At the r2SCAN+rVV10 level, SbInSeTe2 (R3m) shows a directionally averaged hole effective mass (harmonic mean) of 0.352 m0.

At the MS-B86bl level, PdTe2Br6 (P-1) (at 2 GPa) shows a directionally averaged hole effective mass (harmonic mean) of 0.896 m0.